r2SCAN+rVV10, with faces that a learned potential relaxed and DFT didn't gives trigonal NaTbMgZr2B5 (No. 164) an energy of formation of a 5 nm nanocrystal based on surface slabs optimised with an ML potential instead of DFT of -0.578 eV/atom. r2SCAN, with faces that a learned potential relaxed and DFT didn't gives tetragonal Na2Ni2N (No. 123) (face: (0 0 1)) an energy of formation of a 5 nm nanocrystal based on surface slabs optimised with an ML potential instead of DFT of 0.100 eV/atom. r2SCAN, with faces that a learned potential relaxed and DFT didn't gives rhombohedral Ti4GeC3 (No. 166) (face: (0 1 8)) an energy of formation of a 5 nm nanocrystal based on surface slabs optimised with an ML potential instead of DFT of -0.718 eV/atom. PBEsol, with faces that a learned potential relaxed and DFT didn't predicts that tetragonal K3BeF5 (No. 140) has an energy of formation of a 5 nm nanocrystal based on surface slabs optimised with an ML potential instead of DFT of -2.946 eV/atom. r2SCAN+U, with faces that a learned potential relaxed and DFT didn't predicts that monoclinic CsLiNi12Sb2O18 (No. 8) has an energy of formation of a 5 nm nanocrystal based on surface slabs optimised with an ML potential instead of DFT of -1.305 eV/atom. r2SCAN, with faces that a learned potential relaxed and DFT didn't gives orthorhombic In2GaO4(OH) (No. 31) an energy of formation of a 5 nm nanocrystal based on surface slabs optimised with an ML potential instead of DFT of -1.654 eV/atom. r2SCAN, with faces that a learned potential relaxed and DFT didn't gives L12 TiPt3 (Pm-3m) an energy of formation of a 5 nm nanocrystal based on surface slabs optimised with an ML potential instead of DFT of -0.608 eV/atom. r2SCAN, with faces that a learned potential relaxed and DFT didn't predicts that CaNiO3 (Pnma) has an energy of formation of a 5 nm nanocrystal based on surface slabs optimised with an ML potential instead of DFT of -1.816 eV/atom.